## Sb for Ge in plane 3 (site 1, with 4 Ge as neighbours) at a contact of amorphous Ti0.50Ge0.50 on Ge, sample 2
r²SCAN (VASP, unrelaxed) results
segregation energy E<sub>seg</sub> from the bulk: -0.41 eV
electron injection barrier shift: -0.512 eV